Crystal & Space group & Functional & Remark & Highest phonon wavenumber at q = 0 (without LO–TO splitting) [cm-1] \\
\hline
ordered Mg$_{0.5}$Zn$_{0.5}$O & P3m1, no. 156 & rigid-ion Morse (force field) & without LO-TO splitting & 637 \\